crystal; system; method; remark; result
H-terminated Si(110) except at the reaction site; reaction AsH3(g) → AsH2* + H* (dissociative adsorption) at two bonded surface atoms (bare Si and bare Si), cell cross-section 1.25 nm² parallel to the surface; HSE06-D3(BJ)//r2SCAN+rVV10 with a CCSD(T) cluster correction; not checked against measurements; "adsorption energy before reaction, E(adsorbed) − E(separated) -0.83 eV; reaction energy ΔE, separated reactants → product -2.62 eV"
OH-terminated amorphous SiO₂ (4.1 OH/nm²); reaction O-H* + SiMe3Cl → O-SiMe2Cl* + CH4 (first ligand exchange), cell cross-section 1.45 nm² parallel to the surface; r2SCAN+rVV10; "not checked against measurements; one patch of a glass that a learned potential made"; "adsorption energy before reaction, E(adsorbed) − E(separated) -0.83 eV; energy of the separated products relative to the separated reactants -1.74 eV; reaction energy excluding product desorption (separated reactants to adsorbed products) -1.93 eV; desorption energy of the gas-phase product 0.19 eV"